HSE06 ΔSCF on r²SCAN geometries predicts that an In atom (with a share of the trapped electrons; neighbours O at 2.10, 2.13 and 2.14 Å; nearest metal In at 2.79 Å; 2.74 Å from the defect) at interstitial H (charge -1; as a hydroxyl; nearest metals Zn at 2.4 Å, Ga at 2.5 Å, Ga at 2.5 Å, In at 2.7 Å and Zn at 3.2 Å) in glassy InGaZnO$_{4}$ (remark: not checked against measurements; a learned potential made the glass; metals trap two of the electrons, and in HSE06 such forms are almost never as stable as charge +1; includes a lasting rearrangement of the glass; without the cell's charged background, about 0.2 eV higher per unit of positive charge) has a core-level In 3d binding-energy shift (relative to its element's mean in the defect-free film) of -0.30 eV.